Calculated properties

gaseous Ir(O)H2⁺ (cation of: dihydridooxoiridium) was studied in ωB97M-V//ωB97X-D3(BJ), where its ground-state spin multiplicity equals 3.
Within ωB97M-V//PBE0-D3(BJ), gaseous GaH2 is found to have a ground-state spin multiplicity of 2.
Within ωB97M-V//ωB97X-D3(BJ), gaseous Mo(NMe2)3 (name: tris(dimethylamido)molybdenum) is found to have a ground-state spin multiplicity of 4.
gaseous TaF(NH2)⁺ (cation of: amidofluorotantalum) was studied in ωB97M-V//ωB97X-D3(BJ) (remark: a ground state's spin is unsure), where its ground-state spin multiplicity equals 3.
Within ωB97M-V//ωB97X-D3(BJ), gaseous Nb(NtBu)H2⁻ (anion of: (tert-butylimido)dihydridoniobium) is found to have a ground-state spin multiplicity of 3.
gaseous W(N2)⁻ (anion of: (dinitrogen)tungsten) was studied in ωB97M-V//ωB97X-D3(BJ) (remark: a ground state's spin is unsure; spin-contaminated), where its ground-state spin multiplicity equals 4.
gaseous RuF2Cl⁻ (anion of: chlorodifluororuthenium) was studied in ωB97M-V//ωB97X-D3(BJ), where its ground-state spin multiplicity equals 5.
gaseous CoI3 was studied in ωB97M-V//PBE0-D3(BJ) (remark: spin-contaminated; a ground state's spin is unsure; the program warned about an electronic state), where its ground-state spin multiplicity equals 3.